DFT results

Crystal, Space group, Case, Method, Remark, Result
rhombohedral TiRu4NiAl2, "R-3m, rhombohedral", "neutral Al-site vacancy, 32-atom cell", DFT (PBEsol), -, density of states within about 0.4 eV of the Fermi level 0.904 states/eV per atom
TiMoS2Se2, P3m1, "neutral F interstitial, 24-atom cell, from the pure elements", r2SCAN meta-GGA, doubtful: it includes the strain energy of another functional's geometry, defect formation energy -2.40 eV
tetragonal PbSnSe2(100), "P4/nmm, tetragonal", 8.5 Å film, DFT-LDA, -, calculated band gap 0.62 eV
PtCoO2, R-3m, -, r²SCAN+SOC, -, density of states within about 0.4 eV of the Fermi level 0.164 states/eV per atom